## cleavage of surface-bound PO into adsorbed O and P atoms on the Ru/Si-terminated (110) facet of RuSi (isostructural with CsCl)
rev-vdW-DF2 results
remark: not checked against measurements
ΔE of reaction with adsorbates at infinite separation: -0.06 eV

## splitting of CHCCH* into co-products CHC* and CH* on the (10-11) face of ruthenium
r2SCAN+rVV10//rev-vdW-DF2 results
remark: not checked against measurements
ΔE of reaction with adsorbates at infinite separation: -0.88 eV

## Co(CH2CHCH2)(CO)3* + H* → Co(CO)3* + CH3CHCH2* step on the (100) surface of CoSi with mixed Co/Si termination
optB88-vdW//rev-vdW-DF2 results
remark: this method puts whole depositions too far uphill
ΔE of reaction with adsorbates at infinite separation: -1.80 eV

## CH2CH(a) → CH2C(a) + H(a) on the Ni(111) facet
r2SCAN+rVV10//rev-vdW-DF2 results
remark: not checked against measurements
ΔE of reaction with adsorbates at infinite separation: -0.26 eV

## clean Mo(110), reaction Si(OH)(OtBu)3 → Si(OH)(OtBu)2* + OtBu* (Si(OH)(OtBu)3 = tris(tert-butoxy)(hydroxy)silane), 1.12 nm² cell
optB88-vdW//r2SCAN+rVV10 results
remark: not checked against measurements
annealed-surface reaction energy, separated reactants to adsorbed products: -2.96 eV

## α-cristobalite SiO2(101) with 4.9 single Si-OH groups per nm², reaction O-GaMe2* + O3 → O-GaMe(CH2-OOOH)* (oxidant's insertion; following O-H* + GaMe3 → O-GaMe2* + CH4; the grafted Ga is bonded to one O and one OH of the surface), 1.63 nm² cell
RPBE//r2SCAN+rVV10 results
remark: not checked against measurements
energy change on going from the separated reactants to the product: -1.32 eV
best-site reaction energy, separated reactants to product (best of the sites found): -1.34 eV

## silicon (100)-(2×1) with a single chlorine on each dimer atom, etch step (*Si)SiCl3 → *SiCl + SiCl2(g) (SiCl2 leaving; once the site has reacted with 2 Cl2; Ge in place of one of the site's Si neighbours), 1.18 nm² cell
HSE06-D3(BJ)//r2SCAN+rVV10 results
remark: r2SCAN+rVV10 missed its lab check on desorption; includes the strain of a crowded layer
net reaction energy after product desorption: 1.08 eV
product desorption energy: 0.41 eV

## the reaction CH3NH2* → CH2NH2* + H* on N-terminated ε-TaN(10-11)
RPBE//rev-vdW-DF2 results
remark: not checked against measurements
ΔE of reaction with adsorbates at infinite separation: -0.39 eV

## reaction RhCp(CO)* → Rh(Cp)* + CO* on Si-terminated MnP-type RhSi(011) (axes b < a < c)
optB88-vdW//rev-vdW-DF2 results
remark: this method puts whole depositions too far uphill
ΔE of reaction with adsorbates at infinite separation: -0.12 eV

## uncovered β-Si3N4(0001), reaction Hf(NEtMe)4 → Hf(NEtMe)3* + NEtMe* (dissociative adsorption), 1.50 nm² cell
ωB97M-V//r2SCAN+rVV10 results
remark: not checked against measurements; other bonds change too
energy change on going from the separated reactants to the product: -6.28 eV

## reaction Mo(N(CH3)2)2(NH2)* + H* → Mo(N(CH3)2)(NH2)* + HN(CH3)2* on Mo/N-terminated β-Mo2N(001)
r2SCAN+rVV10//rev-vdW-DF2 results
remark: this method puts whole depositions too far uphill
ΔE of reaction with adsorbates at infinite separation: -0.09 eV

## reaction Rh(EtCp)* → Rh* + (EtCp)* on Rh(211)
optB88-vdW//rev-vdW-DF2 results
remark: this method puts whole depositions too far uphill
ΔE of reaction with adsorbates at infinite separation: 0.11 eV

## a-Al2O3 with an OH site density of 7.2 sites/nm², reaction O-[C4H12NSi]* + MoF6 → O-MoF5* + [C4H12NSi]F at a full inhibitor layer of bis(dimethylamino)dimethylsilane (bound by SiMe2(NMe2)2 + H* → SiC4H12N* + C2H7N; 1.8 per nm²), less one molecule per cell,, 1.11 nm² cell
optB88-vdW//r2SCAN+rVV10 results
remark: not checked against measurements; one patch of a glass that a learned potential made; other bonds change too; the slab has a lower form
final-state energy with products adsorbed, relative to reactants at infinite separation: -1.57 eV
energy of the separated products relative to the separated reactants: -0.55 eV

## otherwise H-covered Si(001)-2×1, reaction Si2H5* + H* → SiH2* + SiH4(g) (elimination from an adsorbed fragment; the group's SiH3 leaves with the other site's H, and its Si atom bonds to that site) at the two atoms of one dimer (Ge-Si2H5 and Ge-H), 2.36 nm² cell
HSE06-D3(BJ)//r2SCAN+rVV10 with a ωB97M-V cluster correction results
remark: not checked against measurements
reaction energy including product desorption: 1.29 eV
surface reaction energy excluding product desorption: 0.98 eV
desorption energy of the gaseous product: 0.31 eV

## surface reaction Al(CH3)3Cl_ads → Al(CH3)2Cl_ads + CH3_ads at the Al/Rh-terminated (110) surface of RhAl
RPBE//rev-vdW-DF2 results
remark: this method puts whole depositions too far uphill; a pose with a barely broken bond is lower
ΔE of reaction with adsorbates at infinite separation: -0.73 eV

## a-TiO2 with an OH site density of 4.1 sites/nm², reaction O-[C4H12NSi]* + Ru(EtCp)2 → O-Ru(EtCp)* + [C4H12NSi]EtCp* (Ru(EtCp)2 = bis(ethylcyclopentadienyl)ruthenium) at a full inhibitor layer of bis(dimethylamino)dimethylsilane (bound by SiMe2(NMe2)2 + H* → SiC4H12N* + C2H7N; 2.0 per nm²), less one molecule per cell,, 1.46 nm² cell
rev-vdW-DF2//r2SCAN+rVV10 results
remark: not checked against measurements; one patch of a glass that a learned potential made
final-state energy with products adsorbed, relative to reactants at infinite separation: 1.97 eV

## the reaction SiH2OC(CH3)(CHC(CH3)(O))* → SiHOC(CH3)(CHC(CH3)(O))* + H* on Si-terminated NiSi2(111)
rev-vdW-DF2 results
remark: not checked against measurements
ΔE of reaction with adsorbates at infinite separation: -0.16 eV

## a-HfO2 with an OH site density of 6.7 sites/nm², reaction O-H* + Hf(NEtMe)4 → O-Hf(NEtMe)3* + HNEtMe (Hf(NEtMe)4 = tetrakis(ethylmethylamido)hafnium) at a full inhibitor layer of acetic acid (bound by AcOH + OH* → C2H3O2* + H2O; 6.7 per nm²), less one molecule per cell,, 1.19 nm² cell
r2SCAN+rVV10 results
remark: not checked against measurements; a surface atom is drawn up, over an unknown barrier; one patch of a glass that a learned potential made; the separated products may be too high
energy of the separated products relative to the separated reactants: -0.94 eV

## Al(Me-amd)(C2H5)2* → Al(C2H5)2* + Me-amd* on Al/Ir-terminated IrAl(110), Me-amd: N,N'-dimethylacetamidinate
RPBE//rev-vdW-DF2 results
remark: this method puts whole depositions too far uphill
ΔE of reaction with adsorbates at infinite separation: -0.29 eV

## Si3H8* → SiH3SiH2* + SiH3* on TiSi2(021) (C49, Si-term., a < c < b)
r2SCAN+rVV10//rev-vdW-DF2 results
remark: not checked against measurements; an adsorbate has partly split
ΔE of reaction with adsorbates at infinite separation: -1.22 eV

## the reaction Al(N(CH3)2)3I* → Al(N(CH3)2)3* + I* on Al-terminated θ-CuAl2(001)
r2SCAN+rVV10//rev-vdW-DF2 results
remark: this method puts whole depositions too far uphill
ΔE of reaction with adsorbates at infinite separation: 0.03 eV

## glassy HfSiO4, reaction Hf-O + NH3 → Hf-NH2 + H-O of one molecule with one Hf-O bond, at one 2.11 Å bond picked as typical, with the attacked Hf bonded to 6 O, and the leaving O to 1 Si and 2 Hf at angles of 92° and 135° to the bond
r2SCAN on r2SCAN+rVV10 geometries results
remark: the same calculation in r2SCAN+rVV10 missed its lab check on reaction energies; a learned potential made the glass; other bonds change too; the search is unsure in glasses with a metal; the attacked bond doesn't fully break
reaction energy relative to the gas-phase molecule and the pristine glass (negative = exothermic): 1.61 eV

## AlO* dissociation to Al* and O* on the W(110) surface
r2SCAN+rVV10//rev-vdW-DF2 results
remark: this method puts whole depositions too far uphill
ΔE of reaction with adsorbates at infinite separation: -0.52 eV

## clean Cu(111), reaction [C2H3O2]* + MoO2Cl2 → Cl* + [C2H3O2]MoO2Cl* at a full inhibitor layer of acetic acid (bound by AcOH → C2H3O2* + ½ H2; 6.7 per nm²), 1.48 nm² cell
r2SCAN+rVV10 results
remark: not checked against measurements
final-state energy with products adsorbed, relative to reactants at infinite separation: -0.74 eV